CoV$_{12}$Si$_{3}$ (Pmmm, No. 47) / DFT (r2SCAN) / closest V–V contact distance 2.18 Å / nearest-neighbour bond length d(V–Co) 2.57 Å / nearest-neighbour bond length d(V–Si) 2.57 Å
FeMo$_{3}$V$_{3}$ (P2$_{1}$/m, No. 11) / DFT (r2SCAN) / nearest-neighbour bond length d(V–Mo) 2.55 Å / nearest-neighbour bond length d(Mo–Fe) 2.57 Å / nearest-neighbour bond length d(V–Fe) 2.58 Å
TiTa6Rh (Amm2) / DFT (r2SCAN) / nearest-neighbour bond length d(Ti–Rh) 2.74 Å / nearest-neighbour bond length d(Ta–Rh) 2.79 Å / closest Ta–Ta contact distance 2.80 Å
AlHgIO$_{6}$ (P-31c, No. 163) / DFT (r2SCAN) / nearest-neighbour bond length d(I–O) 1.88 Å / nearest-neighbour bond length d(Al–O) 1.91 Å / nearest-neighbour bond length d(Hg–O) 2.38 Å
PdErP (Pnma, No. 62) / DFT (r2SCAN) / nearest-neighbour bond length d(Pd–P) 2.52 Å / nearest-neighbour bond length d(Er–P) 2.81 Å
Fr3CaMn2F9 (P-3m1) / r²SCAN+U / nearest-neighbour bond length d(Mn–F) 2.16 Å / nearest-neighbour bond length d(Ca–F) 2.30 Å / nearest-neighbour bond length d(Fr–F) 3.12 Å
BiRh$_{2}$La$_{5}$ (I4/mcm, No. 140) / DFT (r2SCAN) / nearest-neighbour bond length d(La–Rh) 2.94 Å / nearest-neighbour bond length d(La–Bi) 3.51 Å
Na2Mn(CO3)2 (R-3) / r²SCAN+U / nearest-neighbour bond length d(C–O) 1.29 Å / nearest-neighbour bond length d(Mn–O) 2.18 Å / nearest-neighbour bond length d(Na–O) 2.32 Å
MnCuYTe$_{3}$ (Cmcm, No. 63) / r²SCAN+rVV10 / nearest-neighbour bond length d(Cu–Te) 2.58 Å / nearest-neighbour bond length d(Cu–Mn) 2.63 Å / nearest-neighbour bond length d(Y–Te) 3.09 Å
MgMnGe2O6 (C2/c) / r²SCAN+U / nearest-neighbour bond length d(Ge–O) 1.71 Å / nearest-neighbour bond length d(Mg–O) 2.01 Å / nearest-neighbour bond length d(Mn–O) 2.12 Å
RbCaInTe3 (Cmcm) / r²SCAN+rVV10 / nearest-neighbour bond length d(In–Te) 2.74 Å / nearest-neighbour bond length d(Ca–Te) 3.19 Å / nearest-neighbour bond length d(Rb–Te) 3.69 Å
In$_{4}$Pd$_{10}$Mn$_{5}$Sb (R-3m, No. 166) / DFT (r2SCAN) / nearest-neighbour bond length d(Mn–Pd) 2.73 Å / nearest-neighbour bond length d(Pd–In) 2.76 Å / nearest-neighbour bond length d(Pd–Sb) 2.76 Å